Simulation summary

| formula | symmetry | case | method | remark | result |
|---|---|---|---|---|---|
| tetragonal Au2PtY(100) surface | #139 | 8.1 Å thick layer | DFT (PBEsol) | - | electronic density of states near the Fermi level (within about 0.2 eV) 0.535 states/eV per atom |
| Sc2S3 | - | fluorine at the sulfur position (F_S) (3-fold site) in a sheet, 1 in every 21 substituted | DFT (PBEsol) | doubtful | work function Φ 4.97 eV |
| monoclinic Cu6Pd6Y | #12 | neutral boron interstitial defect (B_i), 26-atom cell, chemical potentials of the pure elements | SG4 | doubtful: it includes the strain energy of another functional's geometry | energy of formation 0.18 eV |
| 4Hc-TaSe2 | - | carbon at the selenium position (C_Se) (site 1 of 4), 1 in every 24 substituted | rVV10 | - | substitution energy 2.41 eV |
| triclinic AgV2O6 | #2 | - | DFT (PBEsol) | - | lattice parameter a 3.611 Å; lattice constant b 5.136 Å; lattice parameter c 6.916 Å; theoretical density 4.214 g/cm3; average distance from each atom to its closest neighbor 1.754 Å; shortest interatomic distance d_min 1.656 Å |
| tetragonal GaPt6Y | #123 | zinc at the gallium position (Zn_Ga), 1 in every 4 substituted | DFT (PBEsol) | - | electronic density of states near the Fermi level (within about 0.4 eV) 0.607 states/eV per atom |
| lithium niobate-type ZnGeO3 | - | - | DFT (PBEsol) | - | formation energy -1.60 eV atom⁻¹ |
| orthorhombic ordered W0.75Mo0.25Ru3 | #25 | neutral ruthenium vacancy (V_Ru) (site 5 of 8), 32-atom cell, chemical potentials of the pure elements | optPBE-vdW | doubtful: it includes the strain energy of another functional's geometry | energy of formation 2.36 eV |